Calculated properties

With DFT-r2SCAN, we obtain for the Y-Pd-Al compound Y₂Pd₃Al₅ (Cmc2₁) an electrons per atom (filled shells, Y 4d) of 2.2, a band centre from the Fermi level (filled shells, Y 4d) of -2.41 eV, an electrons per atom (filled shells, Pd 4d) of 9.3, a band centre from the Fermi level (filled shells, Pd 4d) of -3.89 eV, an electrons per atom (filled shells, Al 3p) of 2.2 and a band centre from the Fermi level (filled shells, Al 3p) of -2.96 eV.

With DFT-r2SCAN, we obtain for the Sc-Rh-Ir-Zn compound ScRhIrZn (F-43m) an electrons per atom (filled shells, Zn 3d) of 10 and a band centre from the Fermi level (filled shells, Zn 3d) of -6.71 eV.

Calculations on Zn₃TeO₆ (P2₁/c) with DFT-r2SCAN yield an electrons per atom (filled shells, Zn 3d) of 9.9, a band centre from the valence band top (filled shells, Zn 3d) of -4.38 eV, an electrons per atom (filled shells, Te 5s) of 0.7, a band centre from the valence band top (filled shells, Te 5s) of -9.81 eV, an electrons per atom (filled shells, Te 5p) of 1.2 and a band centre from the valence band top (filled shells, Te 5p) of -5.65 eV.

Calculations on Li2AgScF6 (R3) with DFT-r2SCAN yield an electrons per atom (filled shells, Ag 4d) of 10, a band centre from the valence band top (filled shells, Ag 4d) of -0.52 eV, an electrons per atom (filled shells, Sc 3d) of 1.0, a band centre from the valence band top (filled shells, Sc 3d) of -4.59 eV, an electrons per atom (filled shells, F 2p) of 5.7 and a band centre from the valence band top (filled shells, F 2p) of -3.87 eV.